{"formula": "clean (111) facet of Cu", "case": "reaction Ru(tmm)(CO)3 → Ru(CO)3* + tmm* (Ru(tmm)(CO)3 = tricarbonyl(trimethylenemethane)ruthenium), A = 0.88 nm² per cell", "xc": "rev-vdW-DF2//r2SCAN+rVV10", "remark": "r2SCAN+rVV10 missed its lab check on barriers; a lower, reacted state exists; crowded by its periodic images; the saddle covers only part of the step; the saddle may be that of another motion", "transition-state energy relative to the adsorbed state [eV]": 0.19}
{"formula": "amorphous HfO2 with 6.7 OH per nm²", "case": "reaction LaCp3 → La(C5H5)2* + C5H5* (LaCp3 = tris(cyclopentadienyl)lanthanum), 1.19 nm² cell", "xc": "optB88-vdW//r2SCAN+rVV10", "remark": "r2SCAN+rVV10 missed its lab check on barriers; one patch of a glass that a learned potential made", "transition-state energy relative to the adsorbed state [eV]": 0.70, "saddle-point energy relative to the isolated reactants [eV]": -0.97}
{"formula": "hydroxylated monoclinic ZrO2(-111), with 4.5 bridging OH per nm², carrying the product of O-H* + MoO2(acac)2 → O-MoO2(acac)* + Hacac", "case": "reaction MoO2(acac)* + H2 → MoHO(OH)(acac)*, A = 1.33 nm² per cell", "xc": "r2SCAN+rVV10", "remark": "not checked against measurements", "transition-state energy relative to the adsorbed state [eV]": 1.45, "saddle-point energy relative to the isolated reactants [eV]": 1.27, "ΔE, separated reactants → adsorbed products [eV]": 0.41}
{"formula": "amorphous Si3N4 with 4.3 F and 4.3 NH per nm²", "case": "reaction N-H* + Ru(PhEt)(Et-chd) → N-Ru(PhEt)(Et-chd·H)* (Ru(PhEt)(Et-chd) = (1-ethyl-1,4-cyclohexadiene)(ethylbenzene)ruthenium), 1.16 nm² cell", "xc": "rev-vdW-DF2//r2SCAN+rVV10", "remark": "r2SCAN+rVV10 missed its lab check on barriers; a lower path may exist; crowded by its periodic images; its edge-sharing tetrahedra may be unusually reactive; one patch of a glass that a learned potential made; the saddle may be that of another motion; the slab has a lower form", "transition-state energy relative to the adsorbed state [eV]": 1.64}
{"formula": "a-InGaZnO4 with a surface OH coverage of 6.9 per nm²", "case": "reaction Hf(NEtMe)4 → Hf(NEtMe)3* + NEtMe* (Hf(NEtMe)4 = tetrakis(ethylmethylamido)hafnium), A = 2.33 nm² per cell", "xc": "r2SCAN+rVV10", "remark": "this method missed its lab check on barriers; a higher saddle may lie on the way; a lower path may exist; includes a rearrangement of the surface; one patch of a glass that a learned potential made; the adsorbed molecule has a nearly broken bond; the slab has a lower form", "transition-state energy relative to the adsorbed state [eV]": 1.11}
{"formula": "bare TiN(100)", "case": "reaction SiMe2(nOct)(NMe2) → C12H28NSi* + H* (by C-H scission, on the surface's metal atoms; SiMe2(nOct)(NMe2) = (dimethylamino)dimethyl(octyl)silane), 1.78 nm² cell", "xc": "optB88-vdW//r2SCAN+rVV10", "remark": "r2SCAN+rVV10 missed its lab check on barriers; crowded by its periodic images", "transition-state energy relative to the adsorbed state [eV]": 1.83, "saddle-point energy relative to the isolated reactants [eV]": -0.09}
{"formula": "clean (110) facet of W", "case": "reaction [C7H17NO2Si]H* + Hf(NMe2)4 → [C7H17NO2Si]Hf(NMe2)3* + HNMe2 (Hf(NMe2)4 = tetrakis(dimethylamido)hafnium) at a full inhibitor layer of (3-aminopropyl)triethoxysilane (bound by APTES → SiC7H18NO2* + C2H5O*; 1.3 per nm²), A = 1.48 nm² per cell", "xc": "rev-vdW-DF2//r2SCAN+rVV10", "remark": "not checked against measurements; its electronic state is in doubt; the reference layer relaxed to a lower form", "transition-state energy relative to the adsorbed state [eV]": 0.89}
{"formula": "α-cristobalite SiO2(101) with 4.9 Cl per nm²", "case": "reaction MoOCl4 → MoOCl4* (with its Mo=O added across a bond of the surface's Si, which opens), 1.63 nm² cell", "xc": "rev-vdW-DF2//r2SCAN+rVV10", "remark": "r2SCAN+rVV10 missed its lab check on barriers", "transition-state energy relative to the adsorbed state [eV]": 2.22, "saddle-point energy relative to the isolated reactants [eV]": 1.82}
{"formula": "H-passivated Si(110) with a single H bonded to every outermost Si atom", "case": "reaction Si-H* + MoOCl4 → Si-(MoOCl4·H)*, A = 1.25 nm² per cell", "xc": "HSE06-D3(BJ)//r2SCAN+rVV10", "remark": "r2SCAN+rVV10 missed its lab check on barriers; an electron probably moves on adsorption; its electronic state is in doubt; the path was followed in a higher electronic state", "transition-state energy relative to the adsorbed state [eV]": 1.03}
{"formula": "2×1-reconstructed Ge(100) with both atoms of each dimer terminated by one H apiece", "case": "reaction Si2H6 → SiH2(SiH3)* + H*, A = 1.28 nm² per cell", "xc": "rev-vdW-DF2//r2SCAN+rVV10", "remark": "r2SCAN+rVV10 missed its lab check on barriers", "transition-state energy relative to the adsorbed state [eV]": 1.69, "saddle-point energy relative to the isolated reactants [eV]": 1.35}
{"formula": "wurtzite CoO(0001) with 5.7 bridging OH per nm² (a model of cobalt's native oxide)", "case": "reaction Ru(acac)2(CO)2 → RuC12H14O6* (in which the surface's O-H bond parts; Ru(acac)2(CO)2 = bis(acetylacetonato)dicarbonylruthenium), 1.40 nm² cell", "xc": "optB88-vdW//r2SCAN+rVV10", "remark": "r2SCAN+rVV10 missed its lab check on barriers; a lower, reacted state exists; this method nearly closes the oxide's gap", "transition-state energy relative to the adsorbed state [eV]": 0.85}
{"formula": "hydrogen-passivated Si0.5Ge0.5(100)-(2×1) surface with a single H on every dimer atom", "case": "reaction Si-H* + B2H6 → Si-B2H5* + H2, A = 1.22 nm² per cell", "xc": "ωB97M-V//r2SCAN+rVV10", "remark": "r2SCAN+rVV10 missed its lab check on barriers; an approximate top, which may be no true saddle; one random arrangement of the alloy", "transition-state energy relative to the adsorbed state [eV]": 1.92, "saddle-point energy relative to the isolated reactants [eV]": 1.65}
{"formula": "clean (110) facet of Mo", "case": "reaction Ta(NtBu)(NMe2)3 → Ta(NtBu)(NMe2)2* + NMe2* (Ta(NtBu)(NMe2)3 = (tert-butylimido)tris(dimethylamido)tantalum) at a full inhibitor layer of butanethiol (bound by BuSH → C4H9S* + ½ H2; 5.9 per nm²), less one molecule per cell,, A = 1.54 nm² per cell", "xc": "rev-vdW-DF2//r2SCAN+rVV10", "remark": "not checked against measurements; from a constrained structure, not a true saddle; its electronic state is in doubt; the inhibitors move aside, over an unknown barrier", "transition-state energy relative to the adsorbed state [eV]": 6.27}
{"formula": "wurtzite ZnO(0001) surface hydroxylated with 5.6 OH/nm² at bridging sites", "case": "reaction O-H* + HfCp(NMe2)3 → O-Hf(C5H5)(NMe2)2* + HNMe2 (HfCp(NMe2)3 = (cyclopentadienyl)tris(dimethylamido)hafnium), A = 1.08 nm² per cell", "xc": "optB88-vdW//r2SCAN+rVV10", "remark": "r2SCAN+rVV10 missed its lab check on barriers; a lower path may exist; a lower, reacted state exists; includes a rearrangement of the surface; other bonds change too; the adsorbed molecule has a nearly broken bond; the polar slab has an unscreened field", "transition-state energy relative to the adsorbed state [eV]": 0.12}
{"formula": "amorphous TiO2 with 4.1 OH per nm², carrying the product of O-H* + Mo(cht)(CO)3 → O-Mo(CO)3(cht·H)*", "case": "reaction Mo(CO)3(cht·H)* + H2 → MoH(CO)3* + cht·H2, 1.46 nm² cell", "xc": "optB88-vdW//r2SCAN+rVV10", "remark": "not checked against measurements; one patch of a glass that a learned potential made", "transition-state energy relative to the adsorbed state [eV]": 1.15, "saddle-point energy relative to the isolated reactants [eV]": 1.03, "ΔE, separated reactants → adsorbed products [eV]": 0.09, "energy of the separated products relative to the separated reactants [eV]": 1.04, "reaction energy including product desorption, relative to the separated reactants, with the surface annealed [eV]": 0.43, "product desorption energy [eV]": 0.95}
{"formula": "bare Co(0001)", "case": "reaction C6H17N2Si* → CH2* + C5H15N2Si* at a full inhibitor layer of bis(dimethylamino)dimethylsilane (bound by SiMe2(NMe2)2 → SiC6H17N2* + ½ H2; 0.7 per nm²), 1.47 nm² cell", "xc": "RPBE//r2SCAN+rVV10", "remark": "r2SCAN+rVV10 missed its lab check on layers' densities and losses", "Ea [eV]": 0.27}
{"formula": "amorphous WO3 with 4.1 OH per nm² (a model of tungsten's native oxide)", "case": "reaction Mo(cht)(CO)3 → C10H7MoO3* + H* (by C-H scission; Mo(cht)(CO)3 = tricarbonyl(cycloheptatriene)molybdenum), 1.46 nm² cell", "xc": "r2SCAN+rVV10", "remark": "this method missed its lab check on barriers; a higher saddle may lie on the way; an unconfirmed saddle; one patch of a glass that a learned potential made", "transition-state energy relative to the adsorbed state [eV]": 2.17, "saddle-point energy relative to the isolated reactants [eV]": 1.21}
{"formula": "disordered RuO2 layer on Ru(0001), with 3.8 OH per nm² (a model of ruthenium's native oxide)", "case": "reaction O-H* + HfCp(OMe)3 → O-Hf(OMe)3* + CpH (HfCp(OMe)3 = (cyclopentadienyl)trimethoxohafnium), A = 1.57 nm² per cell", "xc": "optB88-vdW//r2SCAN+rVV10", "remark": "r2SCAN+rVV10 missed its lab check on barriers; includes a change of the surface's moments; includes a rearrangement of the surface; its electronic state is in doubt; one patch of a glass that a learned potential made", "transition-state energy relative to the adsorbed state [eV]": 1.34}
{"formula": "clean (111) facet of Rh", "case": "reaction Ru(EtCp)2 → C14H17Ru* + H* (by C-H scission; Ru(EtCp)2 = bis(ethylcyclopentadienyl)ruthenium) at a full inhibitor layer of (dimethylamino)trimethylsilane (bound by SiMe3(NMe2) → SiC5H14N* + ½ H2; 2.0 per nm²), A = 0.99 nm² per cell", "xc": "rev-vdW-DF2//r2SCAN+rVV10", "remark": "not checked against measurements; crowded by its periodic images; its electronic state is in doubt; r2SCAN+rVV10's magnetism here may be an artefact", "transition-state energy relative to the adsorbed state [eV]": 1.06}
{"formula": "bare C54-TiSi2(001)", "case": "reaction Ru(acac)3 → C15H20O6Ru* + H* (by C-H scission; Ru(acac)3 = tris(acetylacetonato)ruthenium), 1.57 nm² cell", "xc": "optB88-vdW//r2SCAN+rVV10", "remark": "r2SCAN+rVV10 missed its lab check on barriers; crowded by its periodic images; other bonds change too; the adsorbed molecule has a nearly broken bond; the slab has a lower form", "transition-state energy relative to the adsorbed state [eV]": 1.08}
{"formula": "(0001)-oriented hexagonal La2O3 with a hydroxyl-terminated surface carrying 10.0 OH sites per nm²", "case": "reaction Ru(tmm)(CO)3 → Ru(tmm)(CO)2* + CO (Ru(tmm)(CO)3 = tricarbonyl(trimethylenemethane)ruthenium), A = 1.20 nm² per cell", "xc": "ωB97M-V//r2SCAN+rVV10", "remark": "r2SCAN+rVV10 missed its lab check on barriers; a lower path may exist; includes a rearrangement of the surface; other bonds change too; the slab has a lower form; the surface has many forms, and lower ones may exist", "transition-state energy relative to the adsorbed state [eV]": 1.55}
{"formula": "a-Al2O3 with a surface OH coverage of 7.2 per nm²", "case": "reaction O-[C4H12NSi]* + MoO2(acac)2 → O-MoO(acac)2(O[C4H12NSi])* (MoO2(acac)2 = bis(acetylacetonato)dioxomolybdenum) at a full inhibitor layer of bis(dimethylamino)dimethylsilane (bound by SiMe2(NMe2)2 + H* → SiC4H12N* + C2H7N; 1.8 per nm²), A = 1.11 nm² per cell", "xc": "optB88-vdW//r2SCAN+rVV10", "remark": "not checked against measurements; crowded by its periodic images; one patch of a glass that a learned potential made; the slab has a lower form", "transition-state energy relative to the adsorbed state [eV]": 2.52}
{"formula": "amorphous MoO3 with 4.1 OH per nm² (a model of molybdenum's native oxide), carrying the product of Mo(MeCp)(CO)2(NO) → Mo(MeCp)(CO)(NO)* + CO", "case": "reaction Mo(MeCp)(CO)(NO)* + H2 → MoH(MeCp)(CO)(NO)* + H* (with that H on an atom that held the fragment, with further changes of bonds), 1.46 nm² cell", "xc": "HSE06-D3(BJ)//r2SCAN+rVV10", "remark": "not checked against measurements; a spin crossing wasn't calculated; its electronic state is in doubt; one patch of a glass that a learned potential made; the precursor's own reaction is doubtful", "transition-state energy relative to the adsorbed state [eV]": 1.03, "saddle-point energy relative to the isolated reactants [eV]": 0.92}
{"formula": "clean (0001) facet of Ru", "case": "reaction RuO4 → RuO4* (between the inhibitors) at a full inhibitor layer of 1-hexyne (bound by BuCCH → C6H9* + ½ H2; 6.3 per nm²), less one molecule per cell,, A = 1.57 nm² per cell", "xc": "optB88-vdW//r2SCAN+rVV10", "remark": "not checked against measurements; the adsorbed precursor is ionized, so this holds only at about one per cell; the top may be a constrained point on the way into the layer", "transition-state energy relative to the adsorbed state [eV]": 0.25}
{"formula": "TiC(100) (clean surface)", "case": "reaction Hf(NEtMe)4 → C12H31HfN4* + H* (by C-H scission; Hf(NEtMe)4 = tetrakis(ethylmethylamido)hafnium), A = 1.21 nm² per cell", "xc": "optB88-vdW//r2SCAN+rVV10", "remark": "r2SCAN+rVV10 missed its lab check on barriers; crowded by its periodic images", "transition-state energy relative to the adsorbed state [eV]": 1.17, "saddle-point energy relative to the isolated reactants [eV]": -1.22}
{"formula": "bare NiSi(010), in the setting Pnma, whose b is the shortest axis", "case": "reaction Hf(NMe2)4 → C8H23HfN4* + H* (by C-H scission; Hf(NMe2)4 = tetrakis(dimethylamido)hafnium), 1.13 nm² cell", "xc": "RPBE//r2SCAN+rVV10", "remark": "r2SCAN+rVV10 missed its lab check on barriers; crowded by its periodic images; the slab has a lower form", "transition-state energy relative to the adsorbed state [eV]": 1.59, "saddle-point energy relative to the isolated reactants [eV]": 1.47}
{"formula": "amorphous Ta2O5 (4.7 OH per nm²) that has undergone O-H* + MoOCl4 → O-MoOCl3* + HCl", "case": "reaction MoOCl3* + H2 → MoHOCl2* + HCl, A = 1.27 nm² per cell", "xc": "HSE06-D3(BJ)//r2SCAN+rVV10", "remark": "not checked against measurements; a lower path may exist; one patch of a glass that a learned potential made; the precursor's own reaction is doubtful; the slab has a lower form", "transition-state energy relative to the adsorbed state [eV]": 1.06, "saddle-point energy relative to the isolated reactants [eV]": 0.95}
{"formula": "β-Mo2N-type W2N(001), tetragonal, bare", "case": "reaction Ru(EtCp)2 → C14H17Ru* + H* (by C-H scission, with the H going to the surface's N; Ru(EtCp)2 = bis(ethylcyclopentadienyl)ruthenium), A = 1.46 nm² per cell", "xc": "rev-vdW-DF2//r2SCAN+rVV10", "remark": "r2SCAN+rVV10 missed its lab check on barriers; crowded by its periodic images; its electronic state is in doubt; the adsorbed molecule has a nearly broken bond; the slab has a lower form", "transition-state energy relative to the adsorbed state [eV]": 1.84}